## AgSrTeBr (R-3m)
r²SCAN+rVV10 results
calculated lowest direct bandgap: 2.08 eV
calculated fundamental gap including spin–orbit effects: 1.88 eV

## TbRbGeBr6 (P312)
hybrid DFT (HSE06) results
remark: 4f levels left out
calculated lowest direct bandgap: 4.33 eV

## C20H20CoN2O8 (P-1)
r²SCAN+rVV10 results
calculated lowest direct bandgap: 1.32 eV

## HfSm3Na3S8 (R-3m)
hybrid DFT (HSE06) results
remark: 4f levels left out
calculated lowest direct bandgap: 2.78 eV
calculated fundamental gap including spin–orbit effects: 2.72 eV
calculated SOC-corrected minimum direct gap: 2.72 eV

## NH4FrF2 (Pnma)
DFT (r2SCAN) results
calculated lowest direct bandgap: 6.12 eV
calculated fundamental gap including spin–orbit effects: 5.87 eV
calculated SOC-corrected minimum direct gap: 5.95 eV

## InSrAsO (P63mc)
hybrid DFT (HSE06) results
calculated lowest direct bandgap: 1.72 eV
calculated fundamental gap including spin–orbit effects: 1.62 eV

## CrSc2Rb3Te6 (C2/m)
hybrid DFT (HSE06) results
calculated lowest direct bandgap: 1.28 eV
calculated fundamental gap including spin–orbit effects: 0.87 eV

## C8H12N2O6 (P21/c)
hybrid DFT (HSE06) results
calculated lowest direct bandgap: 5.13 eV
calculated fundamental gap including spin–orbit effects: 5.13 eV

## C4H8Cl3MoO2 (P-1)
hybrid DFT (HSE06) results
calculated lowest direct bandgap: 2.88 eV

## BiSbF8 (P21/m)
hybrid DFT (HSE06) results
calculated lowest direct bandgap: 5.29 eV
calculated fundamental gap including spin–orbit effects: 4.94 eV
calculated SOC-corrected minimum direct gap: 5.04 eV

## PuBi2K3Te6 (C2/m)
hybrid DFT (HSE06) results
calculated lowest direct bandgap: 2.35 eV

## NdCeCs2S4 (P-3m1)
r²SCAN+rVV10 results
remark: 4f levels left out
calculated lowest direct bandgap: 0.58 eV